DFT results

initially clean β-Si$_{3}$N$_{4}$(10$\bar{1}$0) with 2.3 N/nm² replaced by Cl (3 Cl per N), reaction N(surface) + 3 HCl(g) → 3 Cl(surface) + NH3(g), A = 1.32 nm² per surface cell by (RPA+rSE)@PBEsol//r2SCAN+rVV10 (remark: not checked against measurements; a rebuilt layer, which a real surface needn't reach) → mean reaction energy (from zero up to this coverage) -4.69 eV
α-cristobalite SiO$_{2}$(101) hydroxylated with 4.9 single silanols per nm², with F in place of 1.2 OH per nm², reaction OH(surface) + HF(g) → F(surface) + H2O(g), A = 1.63 nm² per surface cell by HSE06//r2SCAN+rVV10 (remark: not checked against measurements) → mean reaction energy (from zero up to this coverage) -0.38 eV, mean reaction energy (from 0.6 per nm² up to this coverage) -0.37 eV
initially bare Al(100), after adsorbing 0.8 Cl per nm², reaction 1/2 Cl2(g) → Cl(surface), 1.27 nm² cell by r2SCAN+rVV10 (remark: this method missed its lab check) → mean reaction energy (from zero up to this coverage) -2.21 eV
Si(111), with one H on each top Si atom, after adsorbing 1.7 HF per nm², reaction HF(g) → HF(surface, split or whole), 1.15 nm² cell by HSE06//r2SCAN+rVV10 (remark: r2SCAN+rVV10 missed its lab check on metals; a rebuilt layer, which a real surface needn't reach) → mean reaction energy (from zero up to this coverage) -0.72 eV, mean reaction energy (from 0.9 per nm² up to this coverage) -1.19 eV
Br-covered Mo(110) at a coverage of 7.2 Br atoms/nm², starting from the clean surface, reaction Br(g) → Br(surface), A = 0.84 nm² per surface cell by RPBE//r2SCAN+rVV10 (remark: r2SCAN+rVV10 missed its lab check) → mean reaction energy (from zero up to this coverage) -3.19 eV
clean (10$\bar{1}$0) surface of AlN following HCl adsorption to a coverage of 4.3 molecules/nm², reaction HCl(g) → HCl(surface, split or whole), A = 0.93 nm² per surface cell by (RPA+rSE)@PBEsol//r2SCAN+rVV10 (remark: not checked against measurements) → mean reaction energy (from zero up to this coverage) -3.37 eV
hydroxylated m-HfO$_{2}$(001) [7.6 bridging OH nm⁻², 7.6 OH nm⁻² → Br], reaction OH(surface) + 1/2 Br2(g) → Br(surface) + 1/2 O2(g) + 1/2 H2(g), A = 1.05 nm² per surface cell by RPBE//r2SCAN+rVV10 (remark: not checked against measurements) → mean reaction energy (from zero up to this coverage) 2.25 eV
Si$_{0.5}$Ge$_{0.5}$(100)-(2×1) bearing one H on each dimer atom, following adsorption of 4.9 HF per square nanometre, reaction HF(g) → HF(surface, split or whole), A = 1.23 nm² per surface cell by r2SCAN+rVV10 (remark: this method missed its lab check on metals; a rebuilt layer, which a real surface needn't reach; one random arrangement of the alloy) → mean reaction energy (from zero up to this coverage) -1.27 eV, mean reaction energy (from 3.3 per nm² up to this coverage) -1.16 eV
Ru(0001)-(2×2)-O (0.25 ML, hcp sites) after adsorption of 4.0 F/nm², reaction 1/2 F2(g) → F(surface), A = 1.01 nm² per surface cell by rev-vdW-DF2//r2SCAN+rVV10 (remark: r2SCAN+rVV10 missed its lab check) → mean reaction energy (from zero up to this coverage) -2.97 eV
rearranged form of bare C54-TiSi2(001), after adsorbing 3.8 Cl per nm², reaction HCl(g) → Cl(surface) + 1/2 H2(g), 1.57 nm² cell by rev-vdW-DF2//r2SCAN+rVV10 (remark: not checked against measurements; a rebuilt layer, which a real surface needn't reach) → mean reaction energy (from zero up to this coverage) -1.82 eV
initially bare Cu(110), after adsorbing 2.8 S per nm², reaction H2S(g) → S(surface) + H2(g), 0.72 nm² cell by RPBE//r2SCAN+rVV10 (remark: r2SCAN+rVV10 missed its lab check) → mean reaction energy (from zero up to this coverage) -1.20 eV
Cl-adsorbed Ge(100) (θ = 6.3 Cl/nm², clean starting surface: p(2×2), buckled dimers), reaction Cl(g) → Cl(surface), A = 1.28 nm² per surface cell by rev-vdW-DF2//r2SCAN+rVV10 (remark: r2SCAN+rVV10 missed its lab check on metals) → mean reaction energy (from zero up to this coverage) -3.37 eV
initially bare anatase TiO2(101), after replacing 3.4 O per nm² by S, reaction O(surface) + H2S(g) → S(surface) + H2O(g), A = 1.16 nm² per surface cell by HSE06//r2SCAN+rVV10 (remark: not checked against measurements) → mean reaction energy (from zero up to this coverage) 0.24 eV, mean reaction energy (from 2.6 per nm² up to this coverage) 0.31 eV
originally pristine wurtzite-type ZnO(10$\bar{1}$0) surface carrying 4.5 H adatoms per nm², reaction 1/2 H2(g) → H(surface), A = 1.34 nm² per surface cell by r2SCAN+rVV10 (remark: not checked against measurements) → mean reaction energy (from zero up to this coverage) -0.21 eV, mean reaction energy (from 1.5 per nm² up to this coverage) -0.17 eV
O-adsorbed TiN(100) (θ = 1.4 O/nm², initially adsorbate-free surface), reaction O(g) → O(surface), A = 0.71 nm² per surface cell by rev-vdW-DF2//r2SCAN+rVV10 (remark: not checked against measurements; a rebuilt layer, which a real surface needn't reach) → mean reaction energy (from zero up to this coverage) -6.10 eV
m-ZrO$_{2}$($\bar{1}$11), initially bare, θ(HF) = 3.0 nm⁻², reaction HF(g) → HF(surface, split or whole), A = 1.33 nm² per surface cell by rev-vdW-DF2//r2SCAN+rVV10 (remark: not checked against measurements; a rebuilt layer, which a real surface needn't reach) → mean reaction energy (from zero up to this coverage) -1.77 eV, mean reaction energy (from 1.5 per nm² up to this coverage) -1.67 eV
Cl-covered Pt(111) at a coverage of 7.5 Cl atoms/nm², starting from the clean surface, reaction 1/2 Cl2(g) → Cl(surface), A = 0.80 nm² per surface cell by RPBE//r2SCAN+rVV10 (remark: r2SCAN+rVV10 missed its lab check; r2SCAN+rVV10's magnetism here may be an artefact) → mean reaction energy (from zero up to this coverage) -0.74 eV, mean reaction energy (from 5.0 per nm² up to this coverage) -0.51 eV